First-principles data

Fe₄Ir₃(311) surface [C2/m] / r2SCAN / WF: 5.05 eV
half-Heusler ScPtBi(110) surface / r2SCAN+rVV10 / WF: 3.90 eV
Ti2Ni3Si [P63/mmc], (11-22) surface, no spin / PBEsol / WF: 4.42 eV
Ta4Ga2N [Pbam], (111) surface / r2SCAN / WF: 4.05 eV
RhPt₂Bi₄(20-1) surface [C2/m] / r2SCAN / WF: 4.25 eV
NbBe4 [I4/mmm], (103) surface / r2SCAN / WF: 4.55 eV
Nb₃Ni₃Ga₂(001) surface [Cmcm], spin-unpolarized / r2SCAN / WF: 4.71 eV
ζ-Ta₄C₃(10-14) surface [R-3m] / r2SCAN / WF: 3.55 eV
MoZn₅(130) surface [Cmmm] / r2SCAN / WF: 4.34 eV
SrCu₂Ge₂(102) surface [I4/mmm] / r2SCAN / WF: 3.24 eV
CoPd₂Te₂(010) surface [Ibam] / r2SCAN / WF: 4.62 eV
Fe₂CoGe(011) surface [Pmmn] / r2SCAN / WF: 4.35 eV
ditungsten carbide (W₂C) [Pbcn], (121)-oriented surface / r2SCAN / WF: 4.80 eV [experimental value: W2C (phase not stated): work function = 4.58 eV (thermionic emission)]
TiMoN2 [Pmmn], (012) surface / r2SCAN / WF: 4.40 eV
Cu₂GeTe₂S(100) surface [Imm2] / r2SCAN+rVV10 / WF: 5.24 eV
fcc platinum(311) surface / r2SCAN / WF: 5.61 eV [experimental value: Pt (fcc, Fm-3m): work function = 5.65 eV (298 K)]
D022 vanadium trialuminide(110) surface / r2SCAN / WF: 4.08 eV
Sc₂₀O₁₉(120) surface [I4/m] / r2SCAN / WF: 2.19 eV
TbPdAs(101) surface [Pnma] / r2SCAN / WF: 2.88 eV
Fe4Rh3 [R-3m], (10-10) surface / r2SCAN / WF: 4.40 eV
MgTi₅N₆(131) surface [C2/m] / r2SCAN / WF: 2.73 eV
Zr₅Pb₃Sn(11-22) surface [P6₃/mcm] / r2SCAN / WF: 4.04 eV
Ba3LaS4 [P2/c], (10-1) surface / r2SCAN+rVV10 / WF: 1.74 eV
HfNb₂Re(331) surface [Fm-3m] / r2SCAN / WF: 3.93 eV
ScTi2O5 [C2/c], (10-1) surface / r2SCAN / WF: 4.11 eV
MgIr₄B₄(100) surface [P4₂/n] / r2SCAN / WF: 4.52 eV
HoIn [Pm-3m], (110) surface / r2SCAN / WF: 3.72 eV
Ba₃Au₂(10-11) surface [R-3] / r2SCAN / WF: 2.47 eV
V₅Se₄(110) surface [I4/m] / PBEsol / WF: 3.75 eV
ScNiGa₂(010) surface [Cmcm], spin-unpolarized / r2SCAN / WF: 3.45 eV
Er₃As₂Te(10-12) surface [P-3m1] / r2SCAN+rVV10 / WF: 3.15 eV
CaFe2O4-type NaTi₂O₄(001) surface / r2SCAN / WF: 2.97 eV